Simulation summary

compound & space group & system & method & remark & E$_{b}$ (positive if bound) [eV] \\
\hline
molybdenum (Mo) & Im$\bar{3}$m & S-F pair (S on the Mo site, F displaced off-centre within a vacant Mo site), 108-site cell, d$_{pair}$ = 2.67 Å, site-to-site distance 2.73 Å, no host neighbors in common, CN(F–Mo) = 4 & PBEsol on rescaled r2SCAN geometries & the same calculation in r2SCAN missed its lab check on indium's pairs in Cu and Ag; may include binding to the vacancy beside F & 1.109 \\